{"formula": "Sn4InCu2Au", "sg": "P-3m1", "case": "(11-20) slab, 10.8 Å film", "xc": "HSE03", "work function [eV]": 4.34}
{"formula": "GaOsNbMg", "sg": "F-43m", "case": "(110) slab, 6.6 Å film", "xc": "DFT-HSE06", "work function [eV]": 4.12}
{"formula": "Sn5AuSb4", "sg": "I4/mmm", "case": "(100) slab, 4.2 Å film", "xc": "DFT-HSE06", "remark": "doubtful", "work function [eV]": 4.51}
{"formula": "Al6Zn2Ni", "sg": "P-62m", "case": "(10-10) slab, 11.9 Å film", "xc": "DFT-r2SCAN", "work function [eV]": 4.49}